Formula & Space group & System & Method & Remark & Result \\
\hline
cubic K₂HfNbO₆ & Fm3̄m & barium replacing potassium (Ba_K), 1 of 8 replaced & DFT-LDA & doubtful: it includes the strain energy of another functional's geometry & substitution energy E$_{sub}$ -4.72 eV \\
triclinic PdSeI$_{2}$ & P-1 & - & DFT (PBEsol) & without LO-TO splitting & highest phonon wavenumber at q = 0 (without LO–TO splitting) 236 1/cm \\